Computed values

Formula & Space group & System & Theory & Remark & Ionization potential [eV] & experiment \\
\hline
Zr$_{2}$SnPtS$_{8}$ & C2/m, #12 & freestanding sheet, 2-layer & optB88-vdW & - & 6.6 & - \\
LuInAsCl & - & freestanding sheet & PBEsol & doubtful & 4.9 & - \\
YAl$_{3}$N$_{4}$ & Cm, #8 & (010) surface plane, 8.2 Å thick layer & PBE & - & 4.3 & - \\
3R-MoSSe & R3m & sheet, 1 layer & rev-vdW-DF2 & doubtful & 5.3 & - \\
Ga$_{2}$AlP$_{3}$ & Imm2, #44 & (010) surface plane, 11.7 Å thick layer & PBE & - & 5.5 & - \\
InAl$_{2}$P$_{2}$As & Imm2, #44 & (100) surface plane, 8.0 Å thick layer & PBEsol & - & 5.4 & - \\
wurtzite indium(III) arsenide & - & (10-10) surface plane, 14.9 Å thick layer & r²SCAN & - & 5.1 & InAs (F-43m): ionisation energy 5.3 eV (photoemission threshold) \\
Sb2Ge3O9 & - & sheet & r²SCAN & - & 6.7 & - \\
2H-molybdenum(IV) telluride & - & freestanding sheet, 3-layer & LDA & - & 5.0 & MoTe2 (P63/mmc): ionisation energy 4.9 eV ((0001) face, photoemission) \\
rocksalt magnesia & - & (001) surface plane, 12.5 Å thick layer & PBE & - & 5.2 & MgO (Fm-3m): ionisation energy 6.7 eV (MIES) \\
HInO$_{2}$ & Pmn2$_{1}$, #31 & (100) surface plane, 11.7 Å thick layer & LDA & - & 6.7 & - \\
tin(II) sulfide & Pnma, #62 & (010) surface plane, 4.0 Å thick layer & HSE06@PBE & - & 5.6 & SnS (Pnma): ionisation energy 4.71 eV (single crystal, 300 K, XPS) \\
PbSnO$_{2}$ & - & freestanding sheet & HSE06@PBE & - & 5.3 & - \\
ordered Ga$_{0.6}$Al$_{0.4}$Sb & R3m, #160 & (11-20) surface plane, 4.3 Å thick layer & PBE & - & 5.0 & - \\
Ga$_{2}$AlAs$_{3}$ & P3m1, #156 & (11-20) surface plane, 8.0 Å thick layer & PBE+D3 & - & 5.1 & - \\
Hf$_{2}$ZrS$_{6}$ & C2/m, #12 & freestanding sheet, 2-layer & HSE06@PBE & - & 6.9 & - \\
CdCl2 & P-4m2 & sheet, 2 layers & r2SCAN+D3(BJ) & - & 8.2 & - \\
corundum-type In2O3 & R-3c & (0001) surface, 9.8 Å film & r²SCAN & - & 6.5 & In2O3 (Ia-3): ionisation energy 8.15 eV \\
ordered W$_{0.5}$Mo$_{0.5}$S$_{2}$ & Pmmn, #59 & freestanding sheet, 1 monolayer & HSE06@PBE & - & 6.0 & - \\
ordered Hf$_{0.5}$Zr$_{0.5}$O$_{2}$ & Pc, #7 & (010) surface plane, 5.2 Å thick layer & PBE0@PBE & - & 8.9 & - \\
trimagnesium diphosphide & P-3m1, #164 & (10-11) surface plane, 12.5 Å thick layer & optB88-vdW & - & 5.9 & - \\
In2TeSe & Cm & sheet, 1 layer & rev-vdW-DF2 & doubtful & 5.9 & - \\
ordered Hf$_{0.5}$Ti$_{0.5}$O$_{2}$ & C2/m, #12 & (001) surface plane, 19.4 Å thick layer & PBEsol & - & 6.8 & - \\
SnSb$_{2}$Te$_{4}$ & R-3m, #166 & freestanding sheet, 1 monolayer & LDA & - & 5.1 & - \\